r2SCAN+SOC run on monoclinic Sn2PbSi (P21/m, no. 11), lead-site antimony (Sb_Pb), on 1 of 8 sublattice sites (remark: doubtful: it includes the strain energy of another functional's geometry) finished: substitution energy = -0.02 eV
PET-OMAD-S (machine-learned potential) run on SnGe4C (P3m1), In substituting for Sn, 1 in 4 finished: substitution energy = 0.02 eV
SevenNet-l3i5 (machine-learned potential) run on orthorhombic GaAlPAs (Pmm2, no. 25), aluminum-site zinc (Zn_Al), on 1 of 8 sublattice sites finished: substitution energy = 0.70 eV
GGA-PBE run on ScTi3N4 (Pm-3m), Mg substituting for Ti, 1 in 12 finished: substitution energy = 1.44 eV
LDA run on triclinic Cd2HgZnSe4 (P1, no. 1), mercury-site aluminum (Al_Hg), on 1 of 4 sublattice sites (remark: doubtful: it includes the strain energy of another functional's geometry) finished: substitution energy = -0.69 eV
SevenNet-0 (machine-learned potential) run on orthorhombic GaAl3 (Cmmm, no. 65), aluminum-site germanium (Ge_Al) (next to 8 Al and 4 Ga), on 1 of 24 sublattice sites finished: substitution energy = 0.27 eV
GGA-PBEsol run on IrO2 (P42/mnm), P substituting for O, 1 in 16 (remark: doubtful: it includes the strain energy of another functional's geometry) finished: substitution energy = 2.41 eV
r2SCAN+D3(BJ) run on monoclinic Sn4SSe7 (Pm, no. 6), selenium-site iodine (I_Se) (site 4 of 7), on 1 of 14 sublattice sites (remark: doubtful) finished: substitution energy = 0.08 eV
r²SCAN run on rhombohedral HfZrCN (R3m, no. 160), carbon-site sulfur (S_C), on 1 of 7 sublattice sites finished: substitution energy = 0.44 eV
SevenNet-l3i5 (machine-learned potential) run on cubic rhenium trioxide (Pm-3m, no. 221), oxygen-site fluorine (F_O), on 1 of 24 sublattice sites finished: substitution energy = -0.90 eV
PET-MAD-S 1.6 (machine-learned potential) run on trigonal SiGe7 (P3m1, no. 156), silicon-site arsenic (As_Si), on 1 of 4 sublattice sites finished: substitution energy = 0.36 eV
SevenNet-l3i5 (machine-learned potential) run on CdZn3S3Te (P3m1), Cl substituting for Te, 1 in 4 finished: substitution energy = -0.94 eV
PET-OMAD-S (machine-learned potential) run on hexagonal YRu3AlSi (P-6m2, no. 187), yttrium-site scandium (Sc_Y), on 1 of 6 sublattice sites finished: substitution energy = 0.60 eV
rev-vdW-DF2 run on trigonal Mo2SSeTe2 (P3m1, no. 156), molybdenum-site iron (Fe_Mo) (next to 6 Te), on 1 of 8 sublattice sites finished: substitution energy = 1.40 eV
r2SCAN+D3(BJ) run on trigonal Mo4S3Se5 (P3m1, no. 156), molybdenum-site niobium (Nb_Mo) (site 2 of 4), on 1 of 12 sublattice sites finished: substitution energy = -0.70 eV
GGA-PBE run on Al2Cu (P-3m1), Si substituting for Al, 1 in 18 finished: substitution energy = 0.46 eV
PET-OMAD-S (machine-learned potential) run on rhombohedral Au2CdHfSn2 (R3m, no. 160), tin-site antimony (Sb_Sn) (10-fold site), on 1 of 8 sublattice sites finished: substitution energy = 0.42 eV
LDA run on W2S3Se (P3m1), Te substituting for S (site 3 of 3), 1 in 12 (remark: doubtful: it includes the strain energy of another functional's geometry) finished: substitution energy = 1.52 eV
r²SCAN run on trigonal WNbS2Se2 (P3m1, no. 156), selenium-site nitrogen (N_Se) (next to 3 Nb), on 1 of 8 sublattice sites (remark: doubtful: it includes the strain energy of another functional's geometry) finished: substitution energy = 0.90 eV
MACE-MPA-0 (machine-learned potential) run on InGaSSe, indium-site lead (Pb_In) in a sheet, on 1 of 9 sublattice sites finished: substitution energy = 0.81 eV
SevenNet-0 (machine-learned potential) run on orthorhombic Hf2ZrTiO8 (C222, no. 21), oxygen-site sulfur (S_O) (next to 1 Hf, 1 Ti and 1 Zr), on 1 of 32 sublattice sites finished: substitution energy = 3.88 eV
PBE+D3 run on monoclinic Si2GeO6 (C2, no. 5), germanium-site silver (Ag_Ge), on 1 of 4 sublattice sites (remark: doubtful: it includes the strain energy of another functional's geometry) finished: substitution energy = 8.24 eV
GGA-PBE run on rhombohedral Zn2STe (R3m, no. 160), sulfur-site chlorine (Cl_S), on 1 of 7 sublattice sites finished: substitution energy = 0.77 eV
r2SCAN+SOC run on trigonal WRuSi (P31m, no. 157), silicon-site germanium (Ge_Si) (3-fold site), on 1 of 9 sublattice sites (remark: doubtful: it includes the strain energy of another functional's geometry) finished: substitution energy = 1.17 eV